{"formula": "Cs2LiCoC6N6", "sg": "Fm-3m", "case": "neutral C interstitial, 32-atom cell", "xc": "LDA", "remark": "doubtful", "computed maximum gap around the Fermi energy [eV]": 1.574}
{"formula": "(110)-oriented Hf3Ru2Ni surface", "sg": "P4/mmm, tetragonal", "case": "11.3 Å film", "xc": "HSE06", "density of states N(E) averaged over approximately E_F ± 0.2 eV [states/eV per atom]": 0.539}
{"formula": "Cd2HgZnTe4", "sg": "Pmm2, orthorhombic", "case": "neutral Vac_Zn, 32-atom cell, from the pure elements", "xc": "r²SCAN+SOC", "remark": "doubtful: it includes the strain energy of another functional's geometry", "defect formation energy [eV]": 2.12}
{"formula": "(11-20)-oriented IrB3 surface", "sg": "P-6m2, hexagonal", "case": "5.8 Å film", "xc": "LDA", "remark": "doubtful: it includes the strain energy of another functional's geometry", "surface energy γ [J/m2]": 2.32}
{"formula": "NbGaF6", "sg": "P-1", "xc": "GW (G₀W₀@r²SCAN)", "computed energy band gap [eV]": 6.41}
{"formula": "Co3CuAl2", "sg": "P4mm, tetragonal", "case": "neutral Vac_Cu, 24-atom cell", "xc": "HISS", "remark": "doubtful: the run may have ended in a false, metastable or unconverged electronic or spin state", "density of states N(E) averaged over approximately E_F ± 0.4 eV [states/eV per atom]": 0.243, "spin polarisation in the vicinity of the Fermi level [%]": -8.81, "net spin magnetisation per cell [μB]": 20.34}
{"formula": "(001)-oriented Hf6Fe5Ni surface", "sg": "Immm, orthorhombic", "case": "13.2 Å film", "xc": "r2SCAN", "density of states N(E) averaged over approximately E_F ± 0.2 eV [states/eV per atom]": 0.768}
{"formula": "SnSi7C8", "sg": "C2", "case": "Ge substituting for C (site 1 of 4), 1 in 24", "xc": "r2SCAN", "substitution energy E_sub [eV]": 3.68}